DFT results

Within PBEsol at r2SCAN's lattice, Al on Hf's site next to interstitial H in HfO2 (Pca21) (charge -2, C1 symmetry) is found to have a bond length H-Hf (the shortest at the defect, 96-site cell, one k-point) of 1.992 Å.
Al(Zr)–H(i) in ZrHfO4 (Pc) (polar orthorhombic phase, Hf and Zr in alternate (001) planes, charge -2, C1 symmetry) was studied in HSE06 at r2SCAN's lattice, where its bond length H-Hf (at the defect, 96-site cell, one k-point) equals 2.007 Å.